First-principles data

bare RuAl(110), surface Ru atom (bonded to 6 Al and 4 Ru, and to F of the adsorbate; level with the adsorbate-free surface's top heavy atom) beside adsorbed atomic F, coverage 1.00 per nm²; PBEsol ΔSCF on r²SCAN+rVV10 geometries (remark: its lab check passed, but had no case like this); ruthenium 3d5/2 core-electron binding energy shift (ΔCEBE) from the same level in the substrate: -0.12 eV